Crystal & Space group & Theory & Plasma energy [eV] & r.m.s. Fermi speed [×10⁵ m/s] & ρλ [×10⁻¹⁶ Ω m²] & Minimum plasma frequency [eV] & Highest plasma frequency ω_p in any direction [eV] & Resistivity × MFP along the best axis [×10⁻¹⁶ Ω m²] \\
\hline
La2Pd4AuP3 & P-4m2, #115 & r2SCAN & 3.57 & 4.28 & 18.3 & 2.37 & 4.04 & 15.1 \\